Calculated properties

| crystal | system | method | remark | binding energy, positive = bound, referenced to 2 separate F interstitial atoms 5.4 Å into the amorphous SiO₂, at E_F = E_V(a-InGaZnO₄) [eV] | E_B (bound if positive) relative to 2 separate interstitial F atoms at 5.4 Å in a-SiO₂, for E_F = E_midgap(a-InGaZnO₄) [eV] | F binding energy, positive when bound, referenced to 2 separate F_i 5.4 Å into a-SiO₂, E_F at the CBM of a-InGaZnO₄ [eV] |
|---|---|---|---|---|---|---|
| model 2 of an O vacancy with added 2 F near the a-SiO₂/a-InGaZnO₄ interface | a-InGaZnO₄ side of interface 2, d = 0.5 Å | r²SCAN | one site in one model; the defect moves or rebonds away from this site; a lower structure may be missing; not checked against measurements | 2.80 | 4.31 | 5.19 |